Calculated properties

We ran optB88-vdW on a two-dimensional crystal of orthorhombic Sb₂Se₃ (space group Pnma, #62) (2L) and found that its electron affinity is 4.48 eV. When Sb2Se3 (Pnma) is measured, the electron affinity is 4.15 eV.
When ordered Si₀.₁₂₅Ge₀.₈₇₅ (space group P4̄3m, #215) is calculated with PBE, the volume is 23.4 Å³ per atom.
When N₂NbZr (space group P6̄m2, #187) is calculated with PBE, the lattice constant a is 3.070 Å and the lattice constant c is 5.571 Å.
When AlN₆Sc₂Y₃ (space group P3m1, #156) is calculated with LAK, the calculated widest gap near the Fermi level is 0.774 eV and the calculated gap between filled and empty levels is 0.774 eV.
When BrCs₄P (space group R3̄m, #166) is calculated with PBE, the bulk modulus is 8 GPa.
When a neutral B vacancy in BaInBO3F2 (space group P-62c) (48-atom cell) is calculated with PBEsol, the calculated widest gap near the Fermi level is 2.601 eV and the calculated gap between filled and empty levels is 0.000 eV.
When ordered Si₀.₅Ge₀.₅O₂ (space group Cmmm, #65) is calculated with HSE06@PBE, the calculated band gap is 4.63 eV.
When the (10-10) surface of V2AlC MAX phase (space group P63/mmc) (10.1 Å film) is calculated with PET-OMat-S (machine-learned potential), the surface energy is 2.94 J/m².
When the (001) surface plane of BiO₂Rb (space group C2/c, #15) (t_film = 12.6 Å) is calculated with HSE06, the ionization potential is 4.99 eV.
We ran PBE on N substituting for O (site 1 of 4) in HfTiO4 (space group Pmn21) (1 in 16) and found that its net spin moment of the cell is 1 μB and its largest spin moment on one atom is 0.814 μB.
When Al₂Cd (space group Immm, #71) is calculated with MACE-MPA-0 (machine-learned potential) (remark: doubtful: it relaxed to a cell whose proportions differ from the given one's by over 8%), the lowest optical phonon at the zone centre (negative if imaginary) is 75.59 cm⁻¹.
We ran revPBE on CHf₂N (space group P4/mmm, #123) and found that its density of states within about 0.4 eV of the Fermi level is 0.226 states/eV per atom.